formula, space group, system, theory, remark, result
MgZnSSe, P3m1, "neutral Zn vacancy, 36-atom cell", DFT-PBEsol, -, average outward displacement of the defect's nearest neighbors 0.017 Å; maximum host-atom displacement 0.360 Å
Au2PbP2, "Cmcm, #63", "Bi substitutional on Pb, 1/6 substitution", SevenNet-0 (machine-learned potential), -, substitution energy 0.21 eV
ordered AlAs0.75P0.25, "P-43m, #215", -, DFT-PBE, -, effective mass of electrons 0.31 m_0
Al7P2As5, "R3m, #160", "S substitutional on As (site 4 of 5), 1/15 substitution", PBE+D3(BJ), doubtful: it includes the strain energy of another functional's geometry, substitution energy 0.03 eV
ordered CdTe0.25Se0.75, "P-43m, #215", -, SevenNet-l3i5 (machine-learned potential), -, K0 41 GPa
WMoS2Te2, "P3m1, #156", "neutral Mo vacancy, 24-atom host supercell", PBE+D3(BJ), doubtful, net spin magnetization integrated over the cell 0.221 μB; highest spin moment of any atom 0.040 μB
Ga2TeSe, R3m, "sheet, 3 layers", PBE+D3(BJ), -, mean NN distance 2.518 Å; geometric thickness (center to center of the outermost atoms) 21.18 Å; mean interlayer distance 8.135 Å
zinc-blende Si0.5Ge0.5(110) slab, -, 7.8 Å thick hydrogen-passivated film, rSCAN, -, electron affinity (EA) 3.29 eV
Sn2NBr, "Pmn21, #31", -, SCAN, -, hole effective mass (harmonic mean over directions) 0.778 m_0
NiPS3, "C2/m, #12", "nanosheet, number of layers: 2", PBE+D3(BJ), not the ground state, vacuum work function 5.20 eV
Au6Cu, "R-3m, #166", "neutral Au on the Cu site, Cu-rich case, periodic cell with 28 atoms", DFT-PBE, -, energy of formation 0.04 eV
Nb2CN(10-10) slab, "R-3m, #166", 5.4 Å thick layer, DFT-r2SCAN, -, calculated VBM–CBM gap 0.00 eV